Simulation summary

Calculations on a (010)-oriented SnKH surface in P21/m, no. 11 (slab thickness = 6.9 Å) with PBEsol yield a surface energy σ of 0.33 J/m^2.
With r²SCAN, we obtain for a (100)-oriented PdBa2PH surface in P21/m, no. 11 (slab thickness = 13.0 Å) a surface energy σ of 0.23 J/m^2.
With LDA, we obtain for a (001)-oriented Hf2Sc2N3 surface in C2/m, no. 12 (slab thickness = 10.8 Å) (remark: doubtful: it includes the strain energy of another functional's geometry) a surface energy σ of 2.15 J/m^2.
Calculations on the (010) surface of Cd2OS in Cm (3.9 Å film) with r²SCAN+D3(BJ) yield a surface energy σ of 0.63 J/m^2.
With MS2, we obtain for the (10-10) surface of BaMg2FeH8 in P-3m1 (3.9 Å film) (remark: doubtful: it includes the strain energy of another functional's geometry) a surface energy σ of 0.50 J/m^2.
With r²SCAN, we obtain for a (110)-oriented AgPtLa2Mg4 surface in Amm2, no. 38 (slab thickness = 5.8 Å) a surface energy σ of 1.08 J/m^2.
Calculations on a (11-20)-oriented SrCsBr3 surface in R3c, no. 161 (slab thickness = 4.2 Å) with SCAN+rVV10 (remark: doubtful: it includes the strain energy of another functional's geometry) yield a surface energy σ of 0.29 J/m^2.
With HSE06, we obtain for a (100)-oriented SnV7 surface in I4/mmm, no. 139 (slab thickness = 4.3 Å) (remark: doubtful: it includes the strain energy of another functional's geometry) a surface energy σ of 2.21 J/m^2.
Calculations on the (100) surface of Pd3In2As in Cmc21 (11.6 Å film) with PBEsol (remark: doubtful: the cells may differ in a second way, such as a distortion that only some of them made, so their differences needn't come from the stated change) yield a surface energy σ of 1.15 J/m^2.
With vdW-DF2, we obtain for the (010) surface of sanguite (CuKCl3) (slab thickness = 13.7 Å) (remark: not the ground state; doubtful: it includes the strain energy of another functional's geometry) a surface energy σ of 0.31 J/m^2.
With HSE06, we obtain for a (100)-oriented Bi2Ca3NaH surface in Immm, no. 71 (slab thickness = 9.2 Å) (remark: doubtful: it includes the strain energy of another functional's geometry) a surface energy σ of 0.82 J/m^2.
Calculations on a (11-20)-oriented HgK4P2 surface in R-3m, no. 166 (slab thickness = 14.0 Å) with WC (remark: doubtful: it includes the strain energy of another functional's geometry) yield a surface energy σ of 0.38 J/m^2.
With HSE06, we obtain for a (110)-oriented L21 AlNi2V surface (slab thickness = 10.1 Å) (remark: doubtful: it includes the strain energy of another functional's geometry) a surface energy σ of 2.16 J/m^2.
Calculations on a (10-10)-oriented NiPtCo2Fe2 surface in P-3m1, no. 164 (slab thickness = 7.0 Å) with MACE-MPA-0 (machine-learned potential) (remark: doubtful: the cells may differ in a second way, such as a distortion that only some of them made, so their differences needn't come from the stated change) yield a surface energy σ of 1.83 J/m^2.
With HSE06, we obtain for the (10-10) surface of Mg4Pd2Ag3 in P-3m1 (7.8 Å film) (remark: doubtful: it includes the strain energy of another functional's geometry) a surface energy σ of 1.13 J/m^2.
With PET-MAD-S 1.6 (machine-learned potential), we obtain for a (110)-oriented ordered PbSe0.75Te0.25 surface in P4/mmm, no. 123 (slab thickness = 9.3 Å) a surface energy σ of 0.28 J/m^2.
With r²SCAN+D3(BJ), we obtain for a (111)-oriented Sn2Ti6O surface in Fm-3m, no. 225 (slab thickness = 4.8 Å) a surface energy σ of 2.03 J/m^2.
With optPBE-vdW, we obtain for a (010)-oriented CrZr2N3 surface in Immm, no. 71 (slab thickness = 9.0 Å) (remark: doubtful: it includes the strain energy of another functional's geometry) a surface energy σ of 1.34 J/m^2.
With PET-OMat-S (machine-learned potential), we obtain for a (110)-oriented Au2MnMg surface in Fm-3m, no. 225 (slab thickness = 4.5 Å) a surface energy σ of 0.88 J/m^2.
Calculations on the (001) surface of tolovkite (IrSbS) in P213, no. 198 (slab thickness = 6.0 Å) with HSE06 yield a surface energy σ of 1.22 J/m^2.
Calculations on a (010)-oriented CdSr2O3 surface in Immm, no. 71 (slab thickness = 10.1 Å) with PBEsol yield a surface energy σ of 0.55 J/m^2.
Calculations on a (010)-oriented Ca2MgSbBi surface in Cmc21, no. 36 (slab thickness = 8.7 Å) with optB88-vdW (remark: doubtful: it includes the strain energy of another functional's geometry) yield a surface energy σ of 0.72 J/m^2.
With r²SCAN, we obtain for a (100)-oriented RuCeAsO surface in P4/nmm, no. 129 (slab thickness = 4.1 Å) (remark: doubtful: it includes the strain energy of another functional's geometry) a surface energy σ of 1.41 J/m^2.
With HSE06, we obtain for a (110)-oriented CaC4O4 surface in I41/amd, no. 141 (slab thickness = 9.7 Å) a surface energy σ of 0.35 J/m^2.
Calculations on a (110)-oriented NbTi surface in P4/nmm, no. 129 (slab thickness = 6.9 Å) with OFR2 (remark: doubtful: it includes the strain energy of another functional's geometry) yield a surface energy σ of 2.03 J/m^2.
Calculations on a (11-20)-oriented YLaPS surface in R3m, no. 160 (slab thickness = 8.1 Å) with MACE-MPA-0 (machine-learned potential) yield a surface energy σ of 1.12 J/m^2.
With r²SCAN, we obtain for a (110)-oriented Al2NiTa surface in P4/mmm, no. 123 (slab thickness = 8.0 Å) a surface energy σ of 2.03 J/m^2.
With r²SCAN, we obtain for a (100)-oriented SnRuSe surface in P21/c, no. 14 (slab thickness = 11.8 Å) a surface energy σ of 0.81 J/m^2.
With r²SCAN, we obtain for a (110)-oriented Ni2Pt2Co3Fe3 surface in P4mm, no. 99 (slab thickness = 3.9 Å) a surface energy σ of 2.30 J/m^2.
Calculations on a (100)-oriented PdSeI2 surface in P-1, no. 2 (slab thickness = 12.3 Å) with LDA (remark: doubtful: it includes the strain energy of another functional's geometry) yield a surface energy σ of 0.46 J/m^2.
With HISS, we obtain for a (100)-oriented GaAg2SrS4 surface in I-42m, no. 121 (slab thickness = 16.8 Å) (remark: doubtful: it includes the strain energy of another functional's geometry) a surface energy σ of 0.43 J/m^2.
With r²SCAN, we obtain for a (110)-oriented HfZnN2 surface in I-42d, no. 122 (slab thickness = 5.0 Å) a surface energy σ of 1.81 J/m^2.